Calculated properties

GGA-PBEsol predicts that PdSn<sub>4</sub> (space group No. 68) has a density of states within about 0.2 eV of the Fermi level of 0.331 states/eV per atom.
r2SCAN+rVV10 gives CoSn (space group No. 11) (with the lattice vectors of AuSn) a density of states within about 0.2 eV of the Fermi level of 0.616 states/eV per atom, a mean Fermi velocity of 4.777 10⁵ m/s, a spin polarisation near the Fermi level of -34.08 % and a largest spin moment on one atom of 1.897 μB.
r²SCAN gives ScTiCo4Al2 (space group P4/mmm) a density of states within about 0.2 eV of the Fermi level of 0.414 states/eV per atom, a spin polarisation near the Fermi level of 94.24 % and a largest spin moment on one atom of 0.524 μB.
GGA-PBEsol gives RuCoNiAl<sub>3</sub> (space group No. 99) a density of states within about 0.2 eV of the Fermi level of 0.399 states/eV per atom, a shear modulus (Hill average) of 110.3 GPa, a Young's modulus (Hill average) of 277.7 GPa, an elastic constant C11 of 292.1 GPa, an elastic constant C12 of 146.0 GPa and an elastic constant C13 of 128.5 GPa.
GGA-PBEsol gives AlB<sub>3</sub>As<sub>4</sub> (space group No. 160) (at 8 gigapascals) a density of states within about 0.2 eV of the Fermi level of 0.128 states/eV per atom.
HSE12s gives VHf<sub>2</sub>MoC<sub>4</sub> (space group No. 47) a density of states within about 0.2 eV of the Fermi level of 0.350 states/eV per atom.
GGA-PBEsol predicts that Zr<sub>3</sub>TaC<sub>2</sub>N<sub>2</sub> (space group No. 166) has a density of states within about 0.2 eV of the Fermi level of 0.300 states/eV per atom, a shear modulus (Hill average) of 186.6 GPa, a Young's modulus (Hill average) of 457.4 GPa, an elastic constant C11 of 516.4 GPa, an elastic constant C12 of 137.6 GPa and an elastic constant C13 of 177.9 GPa.
BLYP predicts that Ti<sub>4</sub>AuC<sub>2</sub>S (space group No. 187) has a density of states within about 0.2 eV of the Fermi level of 0.638 states/eV per atom.
HSE predicts that YAuNi (space group Imma) (on the lattice of YPtNi) has a density of states within about 0.2 eV of the Fermi level of 0.436 states/eV per atom.
r²SCAN predicts that PtPd<sub>2</sub> (space group No. 139) has a density of states within about 0.2 eV of the Fermi level of 1.993 states/eV per atom, a mean Fermi velocity of 2.901 10⁵ m/s, a shear modulus (Hill average) of 50.84 GPa, a Young's modulus (Hill average) of 141.4 GPa, an elastic constant C11 of 310.8 GPa and an elastic constant C12 of 147.1 GPa.
r²SCAN gives CoNi<sub>3</sub>Cu<sub>2</sub>Sn<sub>2</sub> (space group No. 69) (at 3 gigapascals) a density of states within about 0.2 eV of the Fermi level of 0.410 states/eV per atom.
MS1 predicts that In<sub>3</sub>NPSb (space group No. 156) has a density of states within about 0.2 eV of the Fermi level of 0.175 states/eV per atom.
GGA-PBEsol predicts that La2InGe (space group P4/mmm) has a density of states within about 0.2 eV of the Fermi level of 0.691 states/eV per atom, a mean Fermi velocity of 3.629 10⁵ m/s, a shear modulus (Hill average) of 30.44 GPa, a Young's modulus (Hill average) of 78.36 GPa, an elastic constant C11 of 99.99 GPa and an elastic constant C12 of 50.41 GPa.
r²SCAN gives Ru (space group No. 166) a density of states within about 0.2 eV of the Fermi level of 0.836 states/eV per atom and a mean Fermi velocity of 5.615 10⁵ m/s.
Experimentally, unstrained MnPt3 (Cu3Au type, Pm-3m) has an ordered moment of 3.64 μB (for Mn). PBEsol+SOC gives L12 MnPt<sub>3</sub> (space group No. 221) ((110) in-plane biaxial strain of +1.6%) a density of states within about 0.2 eV of the Fermi level of 0.871 states/eV per atom, a largest spin moment on one atom of 3.735 μB and a largest orbital moment on one atom, in size of 0.016 μB.
r²SCAN gives CaYIrRh<sub>3</sub> (space group No. 160) (under +1.2% shear between [0001] and [1-100]) a density of states within about 0.2 eV of the Fermi level of 0.789 states/eV per atom, an energy relative to the unstrained cell of 0.452 meV/atom and a shear stress of 0.668 GPa.
GGA-PBEsol predicts that Cu<sub>5</sub>Sn (space group No. 5) has a density of states within about 0.2 eV of the Fermi level of 0.287 states/eV per atom.
r2SCAN+D3(BJ) predicts that TiNbVW (space group F-43m) has a density of states within about 0.2 eV of the Fermi level of 1.577 states/eV per atom and a mean Fermi velocity of 3.934 10⁵ m/s.
GGA-PBEsol gives CaLaNi<sub>2</sub>Si<sub>4</sub> (space group No. 38) ((100) biaxial strain, ε<sub>∥</sub> = +3%, ε<sub>⊥</sub> = 0) a density of states within about 0.2 eV of the Fermi level of 0.435 states/eV per atom, an energy relative to the unstrained cell of 21.92 meV/atom and a mean in-plane stress, positive in tension of 6.438 GPa.
HSE12 gives V<sub>4</sub>RhAu<sub>3</sub> (space group No. 139) (with the lattice vectors of Ta<sub>4</sub>RhAu<sub>3</sub>) (remark: doubtful: the cells may be in different spin or electronic states, so their differences needn't come from the stated change) a density of states within about 0.2 eV of the Fermi level of 0.251 states/eV per atom.
DFT-LDA predicts that LaYAgAl (space group No. 99) has a density of states within about 0.2 eV of the Fermi level of 0.764 states/eV per atom and a mean Fermi velocity of 3.034 10⁵ m/s.
r2SCAN+rVV10 gives BaMgAl<sub>3</sub> (space group No. 119) (with the lattice vectors of BaMgGa<sub>3</sub>) a density of states within about 0.2 eV of the Fermi level of 0.343 states/eV per atom.
vdW-DF3-opt1 gives AlLaZnIn2 (space group I4mm) a density of states within about 0.2 eV of the Fermi level of 0.285 states/eV per atom.
DFT-LDA predicts that TiPdIn (space group No. 63) has a density of states within about 0.2 eV of the Fermi level of 1.034 states/eV per atom, a spin polarisation near the Fermi level of -3.68 % and a largest spin moment on one atom of 0.166 μB.